Computed values

crystal & system & functional & E_HOMO [eV] & ε_LUMO (orbital may be diffuse) [eV] & implicit solvation energy [kJ/mol] & electric dipole moment with respect to the center of mass [D] \\
\hline
tetracation [Ti(H2O)7]⁴⁺ in an aqueous medium & capped trigonal prismatic, singlet & ωB97M-V/SMD//B3LYP-D4 with no outer waters & -13.579 & -2.742 & -3389.5 & 1.15 \\